Compound, Space group, System, Method, Result
Ga4BAs5, "I-4m2, no. 119", uniaxial strain ε = +2% along [100], r2SCAN, wavenumber of the lowest-lying optical phonon at the Brillouin zone centre (negative if imaginary) 65.39 cm^-1
MgPtCuGa, "F-43m, no. 216", -, BLYP, wavenumber of the lowest-lying optical phonon at the Brillouin zone centre (negative if imaginary) 81.01 cm^-1
CaSn2Se3, "P-3m1, no. 164", -, PBEsol, "wavenumber of the lowest-lying optical phonon at the Brillouin zone centre (negative if imaginary) 57.01 cm^-1; direction-averaged lattice contribution to the thermal conductivity at 300 K 1.689 W m⁻¹ K⁻¹; lattice thermal conductivity perpendicular to the c axis at 300 K 1.687 W m⁻¹ K⁻¹; κL,c(300 K) 1.695 W m⁻¹ K⁻¹; mean κ_lat of the monoisotopic crystal at T = 300 K 1.704 W m⁻¹ K⁻¹"
MnCuAl2, "P4/mmm, no. 123", -, HISS, wavenumber of the lowest-lying optical phonon at the Brillouin zone centre (negative if imaginary) 151.9 cm^-1